Computed values

crystal, space group, theory, result
C₁₂H₁₅O₂S₄Sb, P-1, r²SCAN+rVV10, mean atoms-in-molecules (AIM) basin volume for Sb 26.4 Å3; mean atoms-in-molecules (AIM) basin volume for H 6.8 Å3; mean atoms-in-molecules (AIM) basin volume for C 10.4 Å3; mean atoms-in-molecules (AIM) basin volume for O 13.5 Å3; mean atoms-in-molecules (AIM) basin volume for S 28.0 Å3
IrZn2, Cmcm, r²SCAN, mean atoms-in-molecules (AIM) basin volume for Ir 19.1 Å3; mean atoms-in-molecules (AIM) basin volume for Zn 10.9 Å3
Sr₂In₅Sn, I4mm, r²SCAN, mean atoms-in-molecules (AIM) basin volume for Sr 21.1 Å3; mean atoms-in-molecules (AIM) basin volume for In 31.9 Å3; mean atoms-in-molecules (AIM) basin volume for Sn 37.6 Å3
Sc₅Ni₂PtIn₂, P4/mbm, r²SCAN, mean atoms-in-molecules (AIM) basin volume for Sc 11.8 Å3; mean atoms-in-molecules (AIM) basin volume for Ni 21.6 Å3; mean atoms-in-molecules (AIM) basin volume for Pt 31.2 Å3; mean atoms-in-molecules (AIM) basin volume for In 29.5 Å3
La2Pd4InSn, P-3m1, r²SCAN, mean atoms-in-molecules (AIM) basin volume for La 21.7 Å3; mean atoms-in-molecules (AIM) basin volume for Pd 22.0 Å3; mean atoms-in-molecules (AIM) basin volume for In 21.4 Å3; mean atoms-in-molecules (AIM) basin volume for Sn 24.2 Å3
Ca₃Pt₂, R-3, r²SCAN, mean atoms-in-molecules (AIM) basin volume for Ca 15.4 Å3; mean atoms-in-molecules (AIM) basin volume for Pt 39.3 Å3
Tl₂SnGeBr₆, P2₁/c, r²SCAN+rVV10, mean atoms-in-molecules (AIM) basin volume for Tl 31.4 Å3; mean atoms-in-molecules (AIM) basin volume for Sn 22.6 Å3; mean atoms-in-molecules (AIM) basin volume for Ge 17.4 Å3; mean atoms-in-molecules (AIM) basin volume for Br 36.4 Å3
Gd11Ni4In9, Cmmm, r²SCAN, mean atoms-in-molecules (AIM) basin volume for Gd 20.0 Å3; mean atoms-in-molecules (AIM) basin volume for Ni 20.8 Å3; mean atoms-in-molecules (AIM) basin volume for In 30.7 Å3
Ru2WAl, P4/mmm, r²SCAN, mean atoms-in-molecules (AIM) basin volume for Ru 18.5 Å3; mean atoms-in-molecules (AIM) basin volume for W 13.8 Å3; mean atoms-in-molecules (AIM) basin volume for Al 5.0 Å3
Pt₃CuAl, Cmcm, r²SCAN, mean atoms-in-molecules (AIM) basin volume for Pt 18.5 Å3; mean atoms-in-molecules (AIM) basin volume for Cu 10.1 Å3; mean atoms-in-molecules (AIM) basin volume for Al 4.8 Å3
CsCrPuCl₆, C2, r²SCAN+U, mean atoms-in-molecules (AIM) basin volume for Cs 40.0 Å3; mean atoms-in-molecules (AIM) basin volume for Cr 12.0 Å3; mean atoms-in-molecules (AIM) basin volume for Pu 20.8 Å3; mean atoms-in-molecules (AIM) basin volume for Cl 34.2 Å3
Ir₂B, P6₃/mmc, r²SCAN, mean atoms-in-molecules (AIM) basin volume for Ir 14.9 Å3; mean atoms-in-molecules (AIM) basin volume for B 5.6 Å3
Ba₂RhO₄, I4₁/acd, r²SCAN, mean atoms-in-molecules (AIM) basin volume for Ba 22.6 Å3; mean atoms-in-molecules (AIM) basin volume for Rh 10.7 Å3; mean atoms-in-molecules (AIM) basin volume for O 12.8 Å3
C₁₈H₁₄ClNO₂, P2₁, r²SCAN+rVV10, mean atoms-in-molecules (AIM) basin volume for C 10.0 Å3; mean atoms-in-molecules (AIM) basin volume for H 6.2 Å3; mean atoms-in-molecules (AIM) basin volume for O 15.7 Å3; mean atoms-in-molecules (AIM) basin volume for N 23.3 Å3; mean atoms-in-molecules (AIM) basin volume for Cl 31.4 Å3
YBiO₂Br₂, P4mm, r²SCAN+rVV10, mean atoms-in-molecules (AIM) basin volume for Y 13.7 Å3; mean atoms-in-molecules (AIM) basin volume for Bi 18.5 Å3; mean atoms-in-molecules (AIM) basin volume for O 12.2 Å3; mean atoms-in-molecules (AIM) basin volume for Br 32.7 Å3
Fe₅Se₄, I4/m, r²SCAN, mean atoms-in-molecules (AIM) basin volume for Fe 11.0 Å3; mean atoms-in-molecules (AIM) basin volume for Se 24.6 Å3